Computed values

We ran PET-OMAD-S (machine-learned potential) on HfTiMoPd [P4mm] and found that its volume per atom is 16.5 Å^3/atom.

We ran GFN1-xTB (tight binding) on Ge15C [P1] and found that its average DOS within approximately ±0.4 eV of the Fermi level is 0.095 states/eV per atom.